Calculated properties

With ωB97X-D3(BJ), we obtain for the transition state of the gas-phase protolysis Ir(acac)(cod) + (CH3)2NNH2 → Ir(CH3N(CH3)NH)(cod) + Hacac (singlet path; Hacac: acetylacetone (enol), acac: acetylacetonate, cod: 1,5-cyclooctadiene) a length of the developing hydrogen–oxygen bond of 0.99 Å and a Mayer bond index for the forming H-O bond of 0.82.

Calculations on the product complex of the gas-phase protolysis Ir(acac)(CO)2 + (CH3)3CNH2 → Ir((CH3)3CNH)(CO)2 + Hacac (singlet; Hacac: acetylacetone (enol), acac: acetylacetonate) with ωB97X-D3(BJ) yield a H–O distance (bond formed in the reaction) of 1.02 Å and a MBO of the H–O bond that forms in the reaction of 0.70.